Simulation summary

ScFeSi (space group Pnma), (101) surface, ending in ScSi over Sc by r²SCAN → atom-projected moment m of the Fe atoms closest to the surface 2.52 μ_B